Task: estimate the r2SCAN-D4//ωB97X-D3(BJ) result for the gas-phase insertion SiBr4 + SiF2 → SiBr3SiBrF2.
Answer: ΔH_rxn at 298 K -162.1 kJ/mol

Q: What does harmonic transition-state theory on optB88-vdW//rev-vdW-DF2 give for the surface reaction in which Ir(cod)(Cp)* splits into Ir(cyclo[CCHCHCHCH])(cod)* and H* on an Ir(100) slab (cod: 1,5-cyclooctadiene) (remark: the same calculation in rev-vdW-DF2 missed its lab check on barriers)?
A: The lg(k_fwd/s⁻¹) at 200 °C is 10.5, the lg(k_fwd/s⁻¹) at 300 °C is 10.8, the lg(k_fwd/s⁻¹) at 400 °C is 11.1 and the log10 of the reaction probability per gas-surface collision at 300 °C is 0.0.

Task: estimate the r2SCAN+rVV10 result for the reaction N-SiH2(NHtBu)* + H → N-SiH(NHtBu)* + H2 (hydrogen abstraction by a radical; following N-H* + SiH2(NHtBu)2 → N-SiH2(NHtBu)* + tBuNH2; the grafted Si is bonded to one NH of the surface) on β-phase Si3N4(0001) at coverages of 6.0 NH2 nm⁻² and 6.0 NH nm⁻² (computational cell spanning 1.50 nm^2).
Answer: ZPVE correction to ΔE‡ referenced to the adsorbed reactants -0.02 eV, zero-point energy correction to the transition-state energy relative to the separated reactants 0.02 eV and reaction zero-point energy change ΔZPE (infinitely separated reactants to infinitely separated products) 0.01 eV

Q: What does r2SCAN on r2SCAN+rVV10 geometries give for 2H-WSe2 (P63/mmc) with Zr on 4.17% of the W sites (6.7×10²⁰ cm⁻³) (bulk layered crystal, periodic array of neutral dopants, at the undoped r2SCAN+rVV10 lattice, no spin-orbit coupling) (remark: not checked against measurements)?
A: The valence band edge shift due to doping (lowest split component) is -0.564 eV, the weight of the lowest split VBM level in the spectral function is 11 %, the doping-induced shift of the second-lowest sublevel of the split valence band edge is 0.127 eV and the Bloch spectral weight of the second level of the split VBM in order of increasing energy is 87 %.

Q: What does PBE0-D3(BJ)/SMD//B3LYP-D4 give for the aqueous reaction H2O + Si(OH)3(Ge(GeH3)3) → Si(OH)4 + GeH(GeH3)3 (undissociated molecules at 1 mol/L in pure water, no explicit solvent) (remark: checked against only a few measurements)?
A: The reaction free energy at 25 °C is -84.3 kJ/mol.

Task: estimate the harmonic transition-state theory on optB88-vdW//rev-vdW-DF2 result for surface reaction SiH3N(CH3)2* → N(CH3)2* + SiH3* over Si-terminated C54-phase TiSi2(111) pre-covered by 8.8 adsorbed CH3 per square nanometre (periodic surface cell of 1.36 square nanometres) (remark: the same calculation in rev-vdW-DF2 missed its lab check on clean surfaces' barriers; the barrier may be far too high, as the path may not begin at the reactant's lowest pose; the surface itself rearranges; the layer rearranges into a higher form than its reference, and a lower one may exist; may include a further rebuilding of the surface; the barrier may be far too high, as the top wasn't joined to the reactant; no saddle, as the path falls straight to the products; may be too fast, as any rise to the separated fragments isn't counted).
Answer: log10 of the reactive sticking coefficient at 300 °C, neglecting site blocking by the layer -24.6

Task: estimate the r2SCAN+rVV10 result for an O atom (in C8H18HfO2; bonded to C and Hf) of the adsorbed product of the step O-H* + O-Hf(OtBu)3* → (O)2Hf(OtBu)2* + tBuOH (earlier: Hf(OtBu)4 binds at O-H and loses OtBu as tBuOH) on hydroxylated (-111) surface of monoclinic HfO2 with 2.3 terminal and 2.3 bridging OH groups per nm² (surface concentration Γ = 0.76 nm⁻²) (remark: the product may have lower forms).
Answer: bond distance R(O–C) 1.43 Å, bond distance R(O–Hf) 1.92 Å and height above the topmost non-hydrogen atom of the adsorbate-free surface 2.2 Å

Task: estimate the PBEsol on HSE06 geometries result for the zirconium–carbon complex (Zr(Al)–C(Al)) in corundum (Al2O3) (charge state +1, total spin 1/2, approximate point group C3) (remark: this charge is never the stable one).
Answer: integrated spin density summed over all Al sites 0.05 electrons, integrated spin density summed over all C sites 0.62 electrons, integrated spin density summed over all O sites 0.32 electrons and integrated spin density summed over all Zr sites 0.01 electrons

Q: What does HSE06 give for interstitial H near the interface of SiO2 on relaxed Si0.25Ge0.75(001) (distance to interface 2 = 2.8 Å, in a-SiO2, CN(Ge) = 1 at q = +1, CN(H) = 1 at q = -1) (remark: one site in one model; the defect moves or rebonds away from this site; its depth differs with its charge; this method missed its lab check; includes rebonding)?
A: The trap energy E_T − E_v in Si0.25Ge0.75 band-edge reference, vertical transition +1 → 0 is 0.90 eV, the Franck-Condon relaxation energy in charge state 0 after the vertical transition from +1 is 0.77 eV and the ΔQ = (Σ m_i ΔR_i²)^½ between charge states +1 and 0 is 7.8 amu^½ Å.

Q: What does TASK give for an N vacancy with added H near the Si3N4/Si(001) interface (d_int = 3.7 Å (in a-Si3N4, from interface #1)) (remark: one site in one model; shallow levels aren't counted)?
A: The most stable charge state over the full Si bandgap is 0.00 e.

Task: estimate the HSE06 ΔSCF on r2SCAN+rVV10 geometries result for a C atom (in C9H17N2Zr; bonded to 3 H and N; one of 4 alike) of reacted ZrCp(NMe2)3 (split into C9H17FN2Zr (with F from the slab, with no bond to the surface) and C2H6N (on Si)) on α-cristobalite SiO2(101) with 4.9 F per nm² (coverage 0.61 per nm²) (remark: not checked against measurements; other products may be lower).
Answer: XPS chemical shift of C 1s relative to carbon bonded to 3 H and N in gaseous cyclopentadienyl tris(dimethylamino)zirconium 0.46 eV

Q: What does harmonic transition-state theory on RPBE//rev-vdW-DF2 give for the reaction Al(CH3)2Cl* → Al(CH3)2* + Cl* on Al/Ir-terminated IrAl(110) precovered with 15.6 Ir per nm² (1.02 nm² cell) (remark: a bond is so stretched that an adsorbate may be little more than its pieces; an adsorbed state may be short-lived; it may split as it lands; the barrier may be far too high, as the path may not begin at the reactant's lowest pose; may be too fast, as any rise to the separated fragments isn't counted)?
A: The lg(k_fwd/s⁻¹) at 200 °C is 9.8, the lg(k_fwd/s⁻¹) at 300 °C is 10.3 and the lg(k_fwd/s⁻¹) at 400 °C is 10.7.

Task: estimate the optB86b-vdW on r2SCAN geometries result for Cr migration by the vacancy mechanism in TiSi (Pnma) (on Ti's site, paired with a vacancy of Ti, axes b < c < a, rich limits set by the pure elements or spontaneous vacancies, ignoring other compounds) (remark: the same calculation in r2SCAN missed its lab check; diffusion in real samples may be far faster).
Answer: Ti-rich activation energy for diffusion via equilibrium vacancies 6.11 eV and Si-rich activation energy for diffusion via equilibrium vacancies 4.56 eV

Q: What does optB88-vdW//rev-vdW-DF2 give for the reaction NiCp(NO)* → Ni(Cp)* + NO* on Al/Ni-terminated NiAl(110) precovered with 22.4 Ni per nm² (periodic surface cell of 0.94 square nanometres) (remark: the same calculation in rev-vdW-DF2 missed its lab check on clean surfaces' barriers; the surface itself rearranges; the layer rearranges into a higher form than its reference, and a lower one may exist; an adsorbed state may be short-lived)?
A: The forward barrier E_a,fwd, referenced to the adsorbed reactant is 0.46 eV.

Q: What does PBEsol ΔSCF on r2SCAN+rVV10 geometries give for a surface W atom (bonded to 10 W, and to 2 C of the adsorbate; 0.1 Å above the adsorbate-free surface's top heavy atom) beside intact adsorbed Ru(EtCp)2 on bare (110)-oriented tungsten surface (surface concentration Γ = 0.88 nm⁻²) (remark: its lab check passed, but had no case like this; partly dissociated, with a bond stretched by over 18%)?
A: The W 4f7/2 binding energy shift relative to the substrate peak is -0.20 eV.

Task: estimate the r²SCAN result for the vacancy–sulfur complex (V(C)–S(C)) in 4H-SiC (P63mc, no. 186) (4H stacking, Q = +2 e, at C positions with 4-fold (1.89 Å) and 4-fold (1.88–1.90 Å) Si coordination) (remark: such values missed their lab check).
Answer: initial-state C 1s BE shift vs. the perfect crystal (avg. of 2 atoms, 2.7 Å from defect center) 0.84 eV, initial-state C 1s BE shift vs. the perfect crystal (avg. of 2 atoms, 2.8 Å from defect center) 0.98 eV, initial-state C 1s BE shift vs. the perfect crystal (avg. of 2 atoms, 3.3 Å from defect center) 1.10 eV, C 1s binding energy shift relative to defect-free bulk in the initial-state approximation (single atom 4.0 Å from the defect centre) 0.73 eV and C 1s binding energy shift relative to defect-free bulk in the initial-state approximation (single atom 4.4 Å from the defect centre) 0.98 eV

Q: What does a collision-limit estimate on PBE0-D3(BJ) give for the gas-phase reaction ZnMePh → ZnMe + Ph (remark: not checked against measurements)?
A: The log10 of an upper bound on the high-pressure rate constant in s⁻¹ at 200 °C is -18.3, the log10 of an upper bound on the high-pressure rate constant in s⁻¹ at 300 °C is -11.9 and the log10 of an upper bound on the high-pressure rate constant in s⁻¹ at 400 °C is -7.4.

Task: estimate the r²SCAN result for a Zn atom (bonded to 4 O; 3.74 Å from the defect) at an O vacancy (charge +2; the missing O was bonded to 2 Ga and 1 Zn; nearest metals Ga at 2.7 Å, Ga at 3.2 Å, Ga at 3.3 Å, Zn at 3.4 Å and Ga at 3.5 Å) in amorphous gallium zinc oxide with an atomic Ga:Zn ratio of 1:1 (remark: such values missed their lab check; a learned potential made the glass; includes a lasting rearrangement of the glass).
Answer: C_Q(⁶⁷Zn) 26.4 MHz and η (EFG) 0.47

Task: estimate the r2SCAN molecular dynamics result for the gallium recoil atom in gallium nitride GaN (P63mc, no. 186) (wurtzite, coordinated by 4 N, 192-atom supercell at 0 K, recoil direction about 3° from [11-20] and 33° from the direction to a bonded neighbor, impact parameter 0.2 Å with the Ga atom 3.2 Å ahead).
Answer: highest kinetic energy reached by any atom except the primary knock-on atom after a recoil of 35.7 eV 12.7 eV, highest kinetic energy reached by any atom except the primary knock-on atom after a recoil of 42.8 eV 16.6 eV, highest kinetic energy reached by any atom except the primary knock-on atom after a recoil of 51.4 eV 21.3 eV and highest kinetic energy reached by any atom except the primary knock-on atom after a recoil of 61.6 eV 27.3 eV

Task: estimate the r2SCAN with half a core hole result for an O atom (neighbours Ga at 1.83 Å (which has 4 O), Zn at 1.95 Å (4 O), In at 2.08 Å (6 O); 1.52 Å from the defect) at an O vacancy (charge +2; the missing O was bonded to 2 In and 1 Ga; nearest metals Ga at 2.2 Å, In at 2.3 Å, In at 2.4 Å, Zn at 3.0 Å and In at 3.0 Å) in a-InGaZnO (In:Ga:Zn = 4:1:1) (spectrum broadened by 1 eV, photon energies calibrated using the experimental ZnO peak) (remark: not checked against measurements; a learned potential made the glass; includes a lasting rearrangement of the glass).
Answer: O K-edge XANES peak height (absolute cross section, peak 1 of 3) 1.27 Mb, O K-edge absorption cross section at the 2nd of 3 peaks 0.58 Mb and photoabsorption cross-section σ at the 3rd of 3 O K-edge peaks 0.56 Mb

Task: estimate the HSE06 on r2SCAN geometries result for an In atom (bonded to 6 O at 2.11 to 2.29 Å) in amorphous indium gallium oxide with an atomic In:Ga ratio of 2:1 (sample 3, generated by quenching, no defect introduced) (remark: such values missed their lab check, which had only other elements; a learned potential made the glass).
Answer: ¹¹⁵In nuclear quadrupole coupling constant (C_Q) 140 MHz

Q: What does PBEsol on r2SCAN geometries give for interstitial F (2.4 Å into the orthorhombic Hf0.5Zr0.5O2 from the electrode's outer plane that the polarization points towards; nearest its centre are F at 0.0 Å, Hf at 2.1 Å and Hf at 2.1 Å) in a stack of TiN(111)/o-Hf0.5Zr0.5O2/TiN(111) heterostructure with extra O at an areal density of 5.6 nm⁻² (remark: atoms' shifts narrowly missed their lab check; one small model of the interface; the oxide has a head-to-head domain wall)?
A: The initial-state Ti 2p binding energy shift due to the defect, for a single atom 2.6 Å from the defect centre is -0.08 eV, the initial-state O 1s binding energy shift due to the defect, for a single atom 2.6 Å from the defect centre is -0.10 eV, the initial-state Hf 4f binding energy shift due to the defect, for a single atom 2.7 Å from the defect centre is 0.09 eV, the initial-state O 1s binding energy shift due to the defect, for a single atom 2.7 Å from the defect centre is 0.01 eV, the initial-state Zr 3d binding energy shift due to the defect, for a single atom 3.1 Å from the defect centre is 0.09 eV and the initial-state O 1s binding energy shift due to the defect, for a single atom 3.1 Å from the defect centre is 0.01 eV.

Q: What does r2SCAN+rVV10 give for a C atom (in CH3In; bonded to 3 H and In) of reacted InMe3 (split into CH3In (on Si) and 2 × CH3 (on Si)) on clean Si(111)(2×2), adatom–rest-atom model (surface concentration Γ = 0.65 nm⁻²) (remark: the real surface's full reconstruction is left out; other products may be lower)?
A: The bond distance R(C–H) is 1.09 Å, the bond distance R(C–In) is 2.17 Å and the height above the topmost non-hydrogen atom of the adsorbate-free surface is 2.5 Å.

Task: estimate the r²SCAN result for the hydrogen–oxygen complex (H(i)–O(P)) in zinc blende GaP (F-43m, no. 216) (charge +2, Cs symmetry, local vibrational mode: the 4th highest of 4, in a phonon gap).
Answer: fraction of the mode's kinetic energy localized on the defect's O atom 0.61, squared amplitude of the normalised mass-weighted eigenvector on a Ga atom 2.06 Å from the defect O, larger of 2 such values 0.09, mode KE fraction on one Ga at 2.06 Å from defect O (lower of 2 values) 0.08 and angle between ⟨100⟩ and the displacement of the defect O atom 13 °